Computed values

Within GGA-PBEsol, the Ni-decorated (11-23)[1-100] symmetric tilt grain boundary in hcp Ru (1.21 solute atoms per nm²) (remark: the same calculation in r2SCAN missed its lab check) is found to have a lowest segregation energy E_seg,min with respect to the most stable solute site in bulk Ru (negative if bound) of -0.41 eV.